Calculated properties

At the HSE06 on r2SCAN+rVV10 geometries level, rutile TiO2 ((100) film at +2% biaxial strain, space group Pnn2) (remark: not checked against measurements) shows a calculated electronic band gap of 3.43 eV.

At the GGA-PBEsol level, wurtzite AlN with Mg on 16.7% of the cation sites and Hf on 16.7% of the cation sites ((0001) film at +3% biaxial strain, one quasi-random Al32Mg8Hf8N48 cell) (remark: the same calculation in HSE06 missed its lab check) shows a calculated electronic band gap (counting any defect levels) of 1.94 eV.

According to HSE06 on r2SCAN+rVV10 geometries, rock salt Al$_{0.75}$Sc$_{0.25}$N whose anion sites are 6.25% O and whose cation sites are 2.08% vacant, the vacancies compensating the O (cell and ions relaxed to zero stress, single Al$_{35}$Sc$_{12}$N$_{45}$O$_3$ SQS cell) (remark: this method missed its lab check) has a calculated electronic band gap (counting any defect levels) of 3.12 eV.

At the HSE06 on r2SCAN+rVV10 geometries level, wurtzite Al0.75Sc0.25N with Y on 8.33% of the cation sites (stress-free, one quasi-random Al32Sc12Y4N48 cell) (remark: this method missed its lab check) shows a calculated electronic band gap (counting any defect levels) of 4.51 eV.

At the DD-PBE0 on r2SCAN+rVV10 geometries level, Sr$_2$TiO$_4$ in the Ruddlesden-Popper structure with 2 substitutional Pb on the Sr sublattice per 4-formula-unit cell (most stable ordering identified (P-1), optimized at zero stress) (remark: not checked against measurements) shows a calculated electronic band gap of 2.76 eV.

According to HSE06 on r2SCAN+rVV10 geometries, wurtzite Al0.75Sc0.25N with Y on 8.33% of the cation sites ((0001) film at -3% biaxial strain, one quasi-random Al32Sc12Y4N48 cell, uniform polarization reversal through the layered hexagonal structure) has a calculated electronic band gap (at the transition state) of 2.88 eV.

According to r2SCAN+rVV10, antipolar orthorhombic (Pbca) Hf0.25Zr0.75O2 with uncompensated vacancies on 3.12% of the O sites (stress-free, one quasi-random Zr24Hf8O62 cell) (remark: not checked against measurements) has a calculated electronic band gap (counting any defect levels) of 1.64 eV.

According to HSE, orthorhombic Pca2_1 HfO$_2$ with Al and Ge on 12.5% and 6.25% of the cation sites and compensating V_O on 3.12% of the O sites (cell and ions relaxed to zero stress, single Hf$_{26}$Al$_4$Ge$_2$O$_{62}$ SQS cell) (remark: not checked against measurements; the polar phase is strongly distorted) has a calculated electronic band gap (counting any defect levels) of 5.49 eV.

At the HSE06 on r2SCAN+rVV10 geometries level, single-layer GeSe with the SnS-type structure (biaxial strain ε = +2%, relaxation started from a polar configuration) (remark: not checked against measurements) shows a calculated electronic band gap of 2.21 eV.

At the DD-PBE0 on r2SCAN+rVV10 geometries level, (Nb, N) co-substituted perovskite SrHfO$_3$ (1 Nb on Hf sites and 1 N on O sites per 8 formula units) (minimum-energy configuration among those examined, symmetry P1, at zero applied stress) (remark: not checked against measurements) shows a calculated electronic band gap of 4.78 eV.

At the GGA-PBEsol level, Cr-doped layered hexagonal AlN (16.7% of cation sites, layers held flat) (cell and ions relaxed to zero stress, single Al$_{40}$Cr$_8$N$_{48}$ SQS cell) (remark: the same calculation in HSE06 missed its lab check; an electronic state is unsure) shows a calculated electronic band gap (counting any defect levels) of 0.10 eV.

At the r2SCAN+rVV10 level, polar Pca2₁ orthorhombic HfO$_2$ ((101)-oriented film, +1% biaxial strain) (remark: not checked against measurements) shows a calculated electronic band gap of 4.93 eV.

According to rev-vdW-DF2 with spin-orbit coupling, a stack of WSe2, MoSe2 and WSe2 (bottom to top) in AbA BaB AbA stacking (sites lettered from the bottom, anions in capitals, strained to a common lattice) (remark: not checked against measurements) has a calculated electronic band gap of 0.92 eV.

At the DD-PBE0 on r2SCAN+rVV10 geometries level, rutile TiO2 with 1 Al for Ti and 1 F for O in 8 formula units (lowest arrangement found, (110) film clamped to the lattice of MoO2, space group P1) (remark: not checked against measurements) shows a calculated electronic band gap of 3.82 eV.

According to DFT-LDA, polar orthorhombic (Pca21) HfO2 with Gd on 6.25% of the cation sites and compensating vacancies on 1.56% of the O sites ((111) film at +3% biaxial strain, one quasi-random Hf30Gd2O63 cell) (remark: not checked against measurements; 4f levels left out) has a calculated electronic band gap (counting any defect levels) of 3.49 eV.

According to HSE06 on r2SCAN+rVV10 geometries, wurtzite GaN with Lu on 8.33% of the cation sites (stress-free, one quasi-random Ga44Lu4N48 cell, uniform polarization reversal through the layered hexagonal structure) has a calculated electronic band gap (at the transition state) of 2.61 eV.

According to DFT-LDA, charge-compensated In-doped tetragonal Hf$_{0.5}$Zr$_{0.5}$O$_2$ (P42/nmc) with In on 12.5% of cation sites and vacancies on 3.12% of O sites (cell and ions relaxed to zero stress, single Hf$_{14}$Zr$_{14}$In$_4$O$_{62}$ SQS cell) (remark: not checked against measurements) has a calculated electronic band gap (counting any defect levels) of 3.25 eV.

According to HSE06 on r2SCAN+rVV10 geometries, w-GaN:Y with Y at 16.7% of cation sites (cell and ions relaxed to zero stress, single Ga$_{40}$Y$_8$N$_{48}$ SQS cell) (remark: this method missed its lab check) has a calculated electronic band gap (counting any defect levels) of 3.16 eV.

According to r2SCAN+rVV10, the (21-30) 180° domain wall in wurtzite GaN (IDB*, kink density 1 per 2.5 cells, wall displacement via kink migration, ε$_{xx}$ = ε$_{yy}$ = +5% with z along the polar axis) (remark: not checked against measurements; small changes of the gap are unreliable) has a calculated electronic band gap (of a single domain, on the supercell's k-mesh) of 1.70 eV, a calculated electronic band gap (with the walls, on the supercell's k-mesh) of 1.67 eV, a VBM shift relative to a single domain of 0.02 eV and a conduction band minimum relative to that of a single domain of 0.00 eV.

According to DD-PBE0 on r2SCAN+rVV10 geometries, the anatase polymorph of TiO$_2$ doped substitutionally with 1 Ca (for Ti) and interstitially with 2 H per 8 formula units (minimum-energy configuration among those examined, symmetry P1, at zero applied stress) (remark: not checked against measurements) has a calculated electronic band gap of 3.86 eV.

At the HSE06 on r2SCAN+rVV10 geometries level, HfO$_2$ (polar orthorhombic Pca2₁) doped with Ba on 3.12% of the cation sublattice and charge-balanced by vacancies on 1.56% of O sites (in-plane lattice fixed to the polar phase's (001) plane at +2% biaxial strain, most stable orientation of this phase, one Hf$_{31}$BaO$_{63}$ special quasirandom structure) (remark: not checked against measurements) shows a calculated electronic band gap (counting any defect levels) of 5.59 eV.

At the HSE06 on r2SCAN+rVV10 geometries level, a rutile TiO$_2$ supercell (12 formula units) containing 1 oxygen vacancy and 2 Gd substituting for Ti (minimum-energy configuration among those examined, symmetry P1, at zero applied stress) (remark: not checked against measurements; the rutile cell is partly reconstructed; the rutile cell can't hold a distortion that may lower it; 4f levels left out) shows a calculated electronic band gap of 3.73 eV.

According to HSE06 on r2SCAN+rVV10 geometries, P21/c Hf$_{0.5}$Zr$_{0.5}$O$_2$ with 6.25% of the cations replaced by La, charge-balanced by O vacancies at 1.56% site concentration (in-plane lattice fixed to the polar phase's (001) plane at +3% biaxial strain, most stable orientation of this phase, one Hf$_{15}$Zr$_{15}$La$_2$O$_{63}$ special quasirandom structure) (remark: not checked against measurements) has a calculated electronic band gap (counting any defect levels) of 5.03 eV.

At the r2SCAN+rVV10 level, P42/nmc ZrO$_2$ containing 6.25 cation% Ga, 6.25 cation% Sc and compensating vacancies on 3.12% of O sites (cell and ions relaxed to zero stress, single Zr$_{28}$Ga$_2$Sc$_2$O$_{62}$ SQS cell) (remark: not checked against measurements) shows a calculated electronic band gap (counting any defect levels) of 4.34 eV.

According to HSE06 on r2SCAN+rVV10 geometries, Pca2₁ ZrO$_2$ with Sc on 3.12% and Ta on 3.12% of the cation sites (σ = 0, one Zr$_{30}$ScTaO$_{64}$ SQS supercell, coherent polarization reversal with polar/spacer layer exchange) (remark: another path to the same state is lower) has a calculated electronic band gap (at the transition state) of 5.84 eV.

At the HSE06 on r2SCAN+rVV10 geometries level, wurtzite Ga0.75Sc0.25N with Lu on 16.7% of the cation sites (stress-free, one quasi-random Ga28Sc12Lu8N48 cell, uniform polarization reversal through the layered hexagonal structure) shows a calculated electronic band gap (at the transition state) of 2.47 eV.

According to HSE06 on r2SCAN+rVV10 geometries, 4-layer WS$_2$ with mixed 3R/2H stacking (AbA BcB CbC AcA) (anion positions in capital letters, lowest atomic plane first) (remark: not checked against measurements) has a calculated electronic band gap of 1.72 eV.

According to HSE06 on r2SCAN+rVV10 geometries, Sc-substituted polar orthorhombic ZrO$_2$ with Sc on 6.25% of cation sites, having compensating vacancies on 1.56% and uncompensated vacancies on 1.56% of its O sites (cell and ions relaxed to zero stress, single Zr$_{30}$Sc$_2$O$_{62}$ SQS cell) (remark: not checked against measurements) has a calculated electronic band gap (counting any defect levels) of 2.20 eV.

At the HSE06 on r2SCAN+rVV10 geometries level, layered hexagonal (held flat) AlN with Be on 16.7% of the cation sites and Hf on 16.7% of the cation sites (stress-free, one quasi-random Al32Be8Hf8N48 cell) (remark: this method missed its lab check) shows a calculated electronic band gap (counting any defect levels) of 1.88 eV.

According to HSE06 on r2SCAN+rVV10 geometries, α-PbO$_2$-type TiO$_2$ with 2 Te substituted for Ti per 8 formula units (one quasi-random cell, stress-free, space group Pc) (remark: not checked against measurements; the α-PbO2-type cell's phonons weren't tested) has a calculated electronic band gap of 2.75 eV.

At the HSE06 on r2SCAN+rVV10 geometries level, Ca-Zr co-doped wurtzite GaN with 8.33% Ca and 8.33% Zr on the cation sites ((0001) film, equibiaxial strain -2%, one SQS realization, cell contents Ga$_{40}$Ca$_4$Zr$_4$N$_{48}$) (remark: this method missed its lab check) shows a calculated electronic band gap (counting any defect levels) of 3.04 eV.

According to HSE06 on r2SCAN+rVV10 geometries, antipolar orthorhombic (Pbca) ZrO2 with Si on 12.5% of the cation sites, with the dopants clustered on neighbouring sites (σ = 0, Zr$_{28}$Si$_4$O$_{64}$ supercell) (remark: not checked against measurements) has a calculated electronic band gap (counting any defect levels) of 5.01 eV.